MACE-MPA-0 (machine-learned potential) predicts that a 2D sheet of UNI [P4/nmm] (1L) (remark: doubtful: it includes the strain energy of another functional's geometry) has an enthalpy of formation of -1.40 eV/atom.
r²SCAN gives a Sr2TcO4(001) slab [I4/mmm] (12.8 Å thick layer) a vacuum work function of 1.94 eV.
r²SCAN predicts that a Cl-for-F substitution (Cl_F) in HfVF6 [Fm-3m] (with 16.7% chlorine) has a total magnetization of the cell of 3 μ_B and a largest single-site spin moment (m_max) of 2.413 μ_B.
HSE06 predicts that the (10-11) surface of Li2ZrF6 [P-31m] (12.6 Å film) has an average nearest-neighbor distance of 1.941 angstrom, a slab thickness between the outermost nuclei of 13.21 angstrom and a minimum atomic pair distance r_min of 1.827 angstrom.
SevenNet-l3i5 (machine-learned potential) gives an Ag4Al(110) slab [I4/m] (13.5 Å thick layer) a surface energy of 1.06 J m-2.
r2SCAN+D3(BJ)-ATM+SOC predicts that a Ta2Au(100) slab [Fmmm] (9.1 Å thick layer) has an electronic density of states near the Fermi level (within about 0.2 eV) of 0.922 states/eV per atom.
PET-MAD-S 1.6 (machine-learned potential) gives the (100) surface of Ti5MoCu2 [I4/mmm] (8.9 Å film) a surface energy of 2.14 J m-2.
HSE06 gives a neutral Ba interstitial in Ba3Sc2O7 [I4/mmm] (24-atom cell) an electronic density of states near the Fermi level (within about 0.4 eV) of 0.600 states/eV per atom.
HSE06 gives a BaCu2S2(001) slab [Pnma] (10.2 Å thick layer) a surface energy of 0.58 J m-2.
PBEsol gives a Mo2CoNi(100) slab [I4/mmm] (3.7 Å thick layer) a surface energy of 2.82 J m-2.
r2SCAN+rVV10 gives a neutral C vacancy (next to 3 Cr and 3 Ta) in TaCr3Al2C2 [P3m1] (32-atom cell) an electronic density of states near the Fermi level (within about 0.4 eV) of 0.613 states/eV per atom.
HSE06 predicts that a neutral vacant N site (Va_N) in ZnPbTi4N2 [P-6m2] (supercell of 32 atoms) has an electronic density of states near the Fermi level (within about 0.4 eV) of 0.464 states/eV per atom.
OFR2 gives a Ge-for-Zn substitution (Ge_Zn) in cubic zinc dioxide (1 in every 8 substituted) (remark: doubtful: it includes the strain energy of another functional's geometry) an energy of substitution of 1.92 eV.
r2SCAN+rVV10 gives a neutral vacant O site (Va_O) (site 2 of 5) in CdSn7O8 [Pmm2] (supercell of 32 atoms) (remark: doubtful: the average over energy may be far from the value at the Fermi level itself, and can even change the other way) an electronic density of states near the Fermi level (within about 0.4 eV) of 0.071 states/eV per atom.
r²SCAN predicts that a Zr-for-vanadium substitution (Zr_V) in MgCuVO4 [Cmcm] (1 in every 4 substituted) has a length of lattice vector a of 5.749 angstrom, a unit-cell parameter b of 8.690 angstrom, a lattice constant c of 6.383 angstrom, a ⟨d⟩ from the doped site to its 4 NNs of 1.955 angstrom and a change in average atomic volume of 3.872 %.
r2SCAN+SOC gives Sc3Au2Cu [P4/mmm] an electronic density of states near the Fermi level (within about 0.2 eV) of 0.643 states/eV per atom.
HSE06 gives a Fe5Co6Al(001) slab [Immm] (6.0 Å thick layer) a vacuum work function of 4.96 eV.
PBEsol gives a neutral vacant C site (Va_C) in Hf2CN [R3m] (28-atom supercell, elemental reference states) a defect formation energy of 1.96 eV.
PBEsol gives a (101) film of BaSr2In3 (about 8 Å thick ({310} on the underlying cubic axes)) a length of lattice vector a of 4.052 angstrom, a unit-cell parameter b of 12.88 angstrom, an average nearest-neighbor distance of 3.348 angstrom and a thickness t measured between outermost atomic centres of 6.056 angstrom.
r²SCAN gives a Nb5Te4(101) slab [I4/m] (6.8 Å thick layer) an average nearest-neighbor distance of 2.744 angstrom, a slab thickness between the outermost nuclei of 5.768 angstrom and a minimum atomic pair distance r_min of 2.683 angstrom.
PBEsol predicts that the (101) surface of Sc4Co [I4/m] (8.9 Å film) has a vacuum work function of 2.96 eV.
r²SCAN predicts that a neutral vacant Si site (Va_Si) in Ba3SiO [Imma] (supercell of 30 atoms) has a computed E_LUMO − E_HOMO of 0.000 eV.
SevenNet-0 (machine-learned potential) gives a neutral vacant Ti site (Va_Ti) in Ti2CGe MAX phase [P6_3/mmc] (32-atom supercell, elemental reference states) a defect formation energy of 3.99 eV.
PET-MAD-S 1.6 (machine-learned potential) predicts that MoSiC2 [R3m] has an average volume per atom of 11.5 Å^3/atom.
r²SCAN gives the (100) surface of La2Rh2In [P4/mbm] (11.4 Å film) an average nearest-neighbor distance of 2.718 angstrom, a slab thickness between the outermost nuclei of 10.48 angstrom and a minimum atomic pair distance r_min of 2.632 angstrom.
r²SCAN gives ScFe4Ga [F-43m] an electronic density of states near the Fermi level (within about 0.4 eV) of 0.773 states/eV per atom, a DOS spin polarization near EF of -35.75 % and a largest single-site spin moment (m_max) of 2.560 μ_B.
HSE06 gives a Ta6Ru7(10-11) slab [R-3m] (13.1 Å thick layer) an electronic density of states near the Fermi level (within about 0.2 eV) of 0.626 states/eV per atom.
GFN1-xTB (tight binding) predicts that Ga substituting for Sn in TiSnPt2Se8 [P3m1] (1 in 4) (remark: doubtful: it relaxed to a cell whose proportions differ from the given one's by over 8%) has an electronic density of states near the Fermi level (within about 0.4 eV) of 0.781 states/eV per atom.
r²SCAN predicts that a Cd-for-Cu substitution (Cd_Cu) (site 2 of 3) in Ni4Cu3Al7 [Amm2] (with 8.33% cadmium) has a length of lattice vector a of 2.923 angstrom, a unit-cell parameter b of 4.111 angstrom, a lattice constant c of 28.84 angstrom, a ⟨d⟩ from the doped site to its 14 NNs of 2.768 angstrom and a change in average atomic volume of 1.533 %.
r2SCAN+D3(BJ) predicts that ordered HfS1.25Se0.5Te0.25 [Cm] (remark: doubtful: the average over energy may be far from the value at the Fermi level itself, and can even change the other way) has an electronic density of states near the Fermi level (within about 0.4 eV) of 0.108 states/eV per atom.
HSE06 gives a neutral vacant Ta site (Va_Ta) in Ta2Pt9Al [P4/mmm] (24-atom supercell, elemental reference states) (remark: doubtful: it includes the strain energy of another functional's geometry) a defect formation energy of 2.20 eV.
rev-vdW-DF2 predicts that an AuSb(11-20) slab [R-3m] (4.1 Å thick layer) (remark: doubtful) has a vacuum work function of 4.72 eV.